Calculated properties

Compound	Symmetry	Case	Theory	Remark	Result
non-crystalline Al3O3N	-	reaction Al-O + H2 → Al-H + H-O of one molecule with one Al-O bond, at one 1.74 Å bond picked for a low transition state, with the attacked Al bonded to 3 O and 1 N, and the leaving O to 3 Al at angles of 117° and 126° to the bond, at the transition state	r2SCAN+rVV10	a learned potential made the glass; the attacked bond doesn't fully break	imaginary frequency (rest of the glass fixed) 595 cm^-1; d(Al–O) between the attacked and leaving atoms 1.81 Å; distance between the attacked Al and the attacking H of the molecule 2.09 Å; r(attacking H···transferred H) 1.08 Å; internuclear distance r from the migrating H to the leaving-group O 1.15 Å
ligand exchange [Hf(OH)4(H2O)2] + C5H9NO4 → [Hf(C5H7NO4)(OH)2(H2O)2] + 2 H2O in water	-	ligand, in any protonation state: L-glutamate	PBE0-D3(BJ)/SMD//B3LYP-D4 with no outer waters	not checked against measurements, and ωB97M-V/SMD's mean absolute error on binding constants is 9.3 log units	log10(Keq) at T = 25 °C 8.1
amorphous multicomponent oxide with In, Ga and Zn cations in a mole ratio of 2:3:1	-	Zn atom (bonded to 4 O; 2.74 Å from the defect) at an O vacancy holding one H (charge -1; as H on metal; the missing O was bonded to 1 In, 2 Ga and 1 Zn; nearest metals In at 1.6 Å, Ga at 2.0 Å, Ga at 2.1 Å, Zn at 2.7 Å and Ga at 3.5 Å)	DFT-r2SCAN	such values missed their lab check; a learned potential made the glass; it may ionize in a larger cell; metals trap two of the electrons, and in HSE06 such forms are almost never as stable as charge +1	⁶⁷Zn quadrupolar coupling constant C_Q 47.3 MHz; electric-field-gradient (EFG) asymmetry η 0.51
amorphous In-Ga-Zn oxide (In:Ga:Zn = 1:2:1)	-	O atom (of a hydroxyl; neighbours Ga at 2.03 Å (which has 5 O), Zn at 2.04 Å (4 O), In at 2.16 Å (6 O); H at 0.994 Å; 0.99 Å from the defect) at interstitial H (charge +1; as a hydroxyl; nearest metals Zn at 2.4 Å, Ga at 2.5 Å, In at 2.7 Å, Zn at 2.8 Å and Zn at 2.9 Å)	r2SCAN with a full core hole	such values missed their lab check; a learned potential made the glass	O K-edge absorption onset shift relative to the same atom without the defect 1.77 eV; change in oxygen K-edge X-ray absorption centroid energy from that of the same atom without the defect 0.78 eV
bare (110)-oriented GaSb substrate	-	etch step *SbH + HBr(g) → Br (on 1 Ga) + *SbH-H (HBr splitting its H-Br bond; once the site has reacted with 1 HBr), simulation cell of 1.58 nm²	RPBE//r2SCAN+rVV10	not checked against measurements; a barrierless path may exist	E(TS) − E(adsorbed reactants) 0.58 eV; saddle-point energy relative to the separated-reactant asymptote 0.40 eV; Ea (reverse) 0.53 eV
[FeI2(H2O)4]⁺ cation in water	-	octahedral structure, 2S + 1 = 6	B3LYP-D4/C-PCM with no outer waters	-	maximum harmonic frequency ω_max 3814 cm^-1
TaB2	P6/mmm, No. 191	platinum at the tantalum position (PtTa)	DFT-r2SCAN	-	Pt Bader charge -0.47 e; Pt site moment, m(Pt) 0 Bohr magnetons; Ω_rel 5.1 Å3; closest Pt-B contact 2.12 Å; closest Pt-Ta contact 2.63 Å
MgZn3Se4	P-43m, No. 215	beryllium at the zinc position (BeZn), alloy with an ordered atomic arrangement	DD-RSH-CAM	-	minimum Be–Se interatomic distance in charge state 0 2.27 Å; Be off-site displacement, q = 0 0.00 Å
alpha-quartz SiO2	P3_221, No. 154	sulfur at the oxygen position paired with zirconium at the silicon position (SO–ZrSi), net spin moment: 0 μB for charge +2, 1 μB for charge +1, metastable defect configuration for charge +1	DFT-r2SCAN	it has rearranged away from the named sites; the carrier changes its orbital on the way; one vibration describes it poorly; such barriers missed their lab check, and real ones can be far lower	classical hole trapping barrier from configuration-coordinate potential energy curves, defect charge +1 before capture 0.84 eV
V_O–F complex near the m-HfO2(001)/a-SiO2 interface	-	6.2 Å into the a-SiO2 from interface 1	DFT-r2SCAN	one site in one model; a metastable level in HSE06; the same calculation in HSE06 missed its lab check	defect level (+1/0) measured from the valence band edge of monoclinic HfO2 3.80 eV; defect level (0/-1) measured from the valence band edge of monoclinic HfO2 3.63 eV
gaseous CBr3	-	name: tribromomethyl radical	binary-encounter-Bethe (BEB) theory on G0W0 levels//ωB97X-D3(BJ)	this method missed its lab check	maximum total ionisation cross section by electron impact 14.6 Å²
amorphous multicomponent oxide with In, Ga and Zn cations in a mole ratio of 10:1:1	-	O atom (bonded to 2 In and 1 Ga; 3.33 Å from the defect) at an O vacancy (charge 0; the missing O was bonded to 2 In and 1 Ga; nearest metals In at 1.7 Å, Ga at 1.8 Å, In at 2.6 Å, Zn at 3.7 Å and Ga at 3.8 Å)	DFT-r2SCAN	not checked against measurements; a learned potential made the glass; with the core hole its sign may differ	initial-state O 1s core-level binding energy shift relative to the O average in the defect-free film 0.19 eV; initial-state chemical shift of the O 1s XPS binding energy from the same atom's defect-free value 0.11 eV
GaAs(110) surface carrying 13.3 adsorbed oxygen atoms per nm², with no adsorbates beforehand	-	surface area of 1.35 nm² per cell	RPBE//r2SCAN+rVV10	a rebuilt layer, which a real surface needn't reach; r2SCAN+rVV10 missed its lab check on level shifts	vacuum level offset between the modified and unmodified surfaces (modified minus unmodified), referenced to the bulk-like region of the slab 0.37 eV
wurtzite GaN	P63mc	Cd on Ga's site next to interstitial F, in its lowest form at each charge	DFT-r2SCAN	the spin is unsure; not checked against measurements	lowest eigenvalue of the elastic dipole tensor in charge state 0 (positive for lattice expansion) 19.2 eV; intermediate eigenvalue of the elastic dipole tensor in charge state 0 (positive for lattice expansion) 20.7 eV; largest principal value of the elastic dipole tensor in charge state 0 (positive for lattice expansion) 31.4 eV
IrO2	P4_2/mnm, No. 136	magnesium at the iridium position (MgIr), element-rich limits at μi = μi(pure element) or where a vacancy formation energy reaches zero, other compounds neglected	PBEsol on r2SCAN geometries	not checked against measurements	Mg impurity formation energy in the Ir-rich limit, referenced to bulk Mg -3.93 eV; Mg impurity formation energy in the O-rich limit, referenced to bulk Mg -6.59 eV
AlP (F-43m) with Te on 1.56% of the P sites (3.8×10²⁰ cm⁻³)	-	periodic array of neutral dopants, at the undoped r2SCAN lattice, no spin-orbit coupling	HSE06 on r2SCAN geometries	this method missed its lab check	Fermi energy EF above the valence-band maximum (VBM) 2.481 eV; m*_opt (electrons) 0.367 m₀; ωp (unscreened) 1.19 eV
TS2 for cleavage of the Cd–S bond of the CdS model cluster Cd(OH)(H2O)2-SH by HBr in water	-	3 further explicit waters, etchant at 1 mol/L, its parts already together, a path on which the metal first binds the new group; at this point: Cd-S breaks	B3LYP-D4/C-PCM	-	r(Cd–S_leaving) 3.308 Å; imaginary frequency (absolute value) 86 cm^-1
H interstitial in an amorphous In-Sn mixed oxide (In:Sn = 5:1 by moles of metal)	-	number of atoms: 155, sample index: 6, Fermi level: CBM, reference: ½H2	DFT-r2SCAN	a learned potential made the glass; not checked against measurements	min. E_f over sites (charge state +1) -1.76 eV; lowest formation energy over sites at charge -1, considering only hydride configurations at -1 1.52 eV
CH2OH(ads) on CH2CHCH2-precovered Ir(111) with a CH2CHCH2 areal density of 2.9 × 10^14 cm⁻²	-	in-plane cell area 1.03 nm²	r2SCAN+rVV10//rev-vdW-DF2	the same calculation in rev-vdW-DF2 missed its lab check on clean surfaces	E_f [CH4(g)/H2O(g)/H2(g) reference] 1.02 eV; change in adsorption energy relative to the clean surface (positive = weaker binding) 0.34 eV
amorphous multicomponent oxide with In, Ga and Zn cations in a mole ratio of 1:1:4	-	metal with a share of the trapped electrons at interstitial H (charge -1; with two electrons trapped on metals)	DFT-r2SCAN	such values missed their lab check; a learned potential made the glass; most sites may ionize in a larger cell; some sites aren't minima in HSE06; some sites include a lasting rearrangement of the glass; most sites are probably less stable than at charge +1	mean abs(C_Q) of ⁷¹Ga for 5 sites with Ga as that atom 22.5 MHz; ⁷¹Ga nuclear quadrupole coupling constant C_Q (smallest absolute value, 5 sites with Ga in that position) 9.7 MHz; highest gallium-71 quadrupolar coupling magnitude C_Q across 5 sites where the atom is gallium 35.9 MHz; 1σ spread of the ⁷¹Ga NQCC (C_Q, absolute value) across 5 Ga-occupied sites 10.0 MHz
amorphous In-Zn oxide (In:Zn = 1:1)	-	O atom (neighbours In at 2.10 Å (which has 6 O), In at 2.14 Å (5 O), In at 2.15 Å (6 O); 2.86 Å from the defect) at interstitial H (charge -1; as H on metal; nearest metals Zn at 1.6 Å, In at 1.9 Å, Zn at 2.2 Å, In at 3.2 Å and In at 3.2 Å)	HSE06 ΔSCF on r2SCAN geometries	not checked against measurements; a learned potential made the glass; usually not the lowest form at this charge; without the cell's charged background, about 0.2 eV higher per unit of positive charge	ΔBE(O 1s) relative to the O mean in the defect-free film -0.39 eV
Si0.5Ge0.5(100)-(2×1):H (one H per dimer atom)	-	etch step (*Ge)(*Si)(*SiH)GeF + HF(g) → (*Ge)(*Si)GeF2 + *SiH2 (HF breaking the Ge-Si dimer bond), Ge site, starting neighbours F 1.77 Å, Si 2.40 Å, Si 2.46 Å, Ge 2.44 Å, the 2.46 Å bond breaks, 1.22 nm² surface cell	RPBE//r2SCAN+rVV10	r2SCAN+rVV10 missed its lab check on barriers; one random arrangement of the alloy	E(TS) − E(adsorbed reactants) 1.53 eV; saddle-point energy relative to the separated-reactant asymptote 1.34 eV; Ea (reverse) 1.61 eV
acid dissociation [Sr(C6H5O2)(H2O)7]⁺(aq) ⇌ [Sr(C6H4O2)(H2O)6](aq) + H2O + H⁺(aq)	-	ligand, in any protonation state: catecholate	ωB97M-V/C-PCM//B3LYP-D4 with no outer waters and a literature proton hydration energy	the same calculation in ωB97M-V/SMD missed its lab check	pKa (25 °C) 9.3
amorphous InGaZnO4 (a-InGaZnO4)	-	O atom (bonded to 1 In, 1 Ga and 1 Zn; 2.62 Å from the defect) at an O vacancy with one H 4.1 Å away (charge -1; as H on metal; the missing O was bonded to 2 Ga and 1 Zn; the metals nearest to the vacant site are In at 2.0 Å, In at 2.1 Å, In at 2.4 Å, Ga at 2.8 Å and Ga at 3.5 Å)	DFT-r2SCAN	such values missed their lab check; a learned potential made the glass; it may ionize in a larger cell; metals trap two of the electrons, and in HSE06 such forms are almost never as stable as charge +1	electric quadrupole coupling constant C_Q of the O-17 nucleus 6.16 MHz; electric-field-gradient (EFG) asymmetry η 0.20